Calculated properties

r2SCAN+U gives BiCuTeO6 (P2/c) a distance to the convex hull of 169 meV atom⁻¹, a volumetric mass density of 6.61 g/cm^3 and a heat of formation with spin-orbit effects included of -0.892 eV per atom. r2SCAN meta-GGA gives Ag2AuAsS4 (I-4) an Ag 4d PDOS per atom integrated over occupied states of 9.8, a centre of gravity of the occupied Ag 4d states with respect to the top of the valence band of -3.40 eV, an Au 5d PDOS per atom integrated over occupied states of 9.7, a centre of gravity of the occupied Au 5d states with respect to the top of the valence band of -3.26 eV, an As 4s PDOS per atom integrated over occupied states of 1.5 and a centre of gravity of the occupied As 4s states with respect to the top of the valence band of -13.35 eV. r2SCAN meta-GGA gives Mo5CoRh6 (Immm) a net magnetic moment μ of 0.16 μB/atom. r2SCAN meta-GGA gives PdSe2Br (P2/m) a heat of formation of -0.33 eV per atom. r2SCAN meta-GGA predicts that HfFe4Ga (F-43m) has a Hf 5d partial density of states at the Fermi level per eV per Hf atom of 0.73, a Fe 3d partial density of states at the Fermi level per eV per Fe atom of 0.88, a Ga 4s partial density of states at the Fermi level per eV per Ga atom of 0.034 and a Ga 4p partial density of states at the Fermi level per eV per Ga atom of 0.27. r2SCAN meta-GGA predicts that InPuOS2 (P4/nmm) has a net magnetization of 0.55 T and a spin polarization at the Fermi level of 70 %. r2SCAN meta-GGA predicts that antiperovskite Ti3TlN has an abs. cross section per particle volume (small sphere in water, 400–700 nm) of 12 μm²/μm³ and an abs. cross section per particle volume (small sphere in water, 700–1350 nm) of 5.5 μm²/μm³. r2SCAN+rVV10 shifted to the HSE06 gap predicts that Cs2NpBr2Cl4 (I4/mmm) has an optical absorption edge at 1 μm⁻¹ (direct transitions only) of 3.62 eV, a computed absorption edge offset above Eg of 0.18 eV, an optical absorption edge at 10 μm⁻¹ (direct transitions only) of 5.00 eV, a direct-transition absorption coefficient α(589 nm) of 0.00 per μm and an ideal solar cell efficiency for a 0.5 μm thick absorber with direct absorption only of 0.6 %. r2SCAN+U gives K2InVF6 (P-1) a V local moment of 1.54 μ_B. r2SCAN meta-GGA gives Ru2PdAl3 (P4/mmm) an ε1 at 633 nm of 2.3 and an imaginary part of the dielectric constant at a wavelength of 633 nm of 9.1. r2SCAN meta-GGA predicts that Ca2Ni3Cu (R-3m) has an ε1 at 633 nm of -8.2 and an imaginary part of the dielectric constant at a wavelength of 633 nm of 16. r2SCAN+rVV10 gives C17H13ClN4O (P-1) a me* of 6.80 m₀. r2SCAN shifted to the HSE06 gap gives Ca5SiO4(PO4)2 (P2_12_12_1) an optical absorption edge at 1 μm⁻¹ (direct transitions only) of 7.27 eV, a computed absorption edge offset above Eg of 0.64 eV, an optical absorption edge at 10 μm⁻¹ (direct transitions only) of 8.20 eV, a direct-transition absorption coefficient α(589 nm) of 0.00 per μm and an ideal solar cell efficiency for a 0.5 μm thick absorber with direct absorption only of 0.0 %. r2SCAN meta-GGA gives Rb3Be2PaO6 (P-3m1) an electron density-of-states effective mass of 1.7 m₀, a CB effective density of states at 300 K of 5.5e+19 cm⁻³, an energy separation between the two lowest conduction bands of 0.17 eV, a hole mass of 3.4 m₀, a mdh* of 5.1 m₀ and a VB effective density of states at 300 K of 2.9e+20 cm⁻³. r2SCAN+rVV10 shifted to the HSE06 gap gives C17H14N2O4 (P-1) a computed absorption edge offset above Eg of 0.01 eV, an optical absorption edge at 10 μm⁻¹ (direct transitions only) of 3.32 eV, a direct-transition absorption coefficient α(589 nm) of 0.00 per μm and an ideal solar cell efficiency for a 0.5 μm thick absorber with direct absorption only of 3.0 %. r2SCAN meta-GGA gives Li5InCl8 (F-43m) a volume of 20.9 Å3/atom.